Simulation summary

Al1 C1 Mo2 (R3m) was studied in r²SCAN, where its states at the Fermi level equals 0.45 per eV per atom.
Al3 Au1 Hf4 (Pmm2) was studied in r²SCAN, where its states at the Fermi level equals 0.67 per eV per atom.
Au1 Cu1 Mn1 Zn1 (F-43m) was studied in r²SCAN, where its states at the Fermi level equals 0.35 per eV per atom.
Within r²SCAN+U, Cr1 Cu2 O24 P6 Ti3 (P1) is found to have a states at the Fermi level of 0.30 per eV per atom.
MgPd8Te2 (P-1) was studied in r²SCAN, where its states at the Fermi level equals 0.39 per eV per atom.
Ba3 Ga1 Zn3 (C2/m) was studied in r²SCAN, where its states at the Fermi level equals 0.66 per eV per atom.
Within r²SCAN+rVV10, Ba6 Pd1 Pt2 (P-31m) is found to have a states at the Fermi level of 0.46 per eV per atom.
Hf1 Ni1 Pt1 (P4/nmm) was studied in r²SCAN, where its states at the Fermi level equals 0.37 per eV per atom.